Simulation summary

compound & space group & functional & theoretical band gap [eV] \\
\hline
HfZr3CN3 & Pmm2 & vdW-DF & 0.00 \\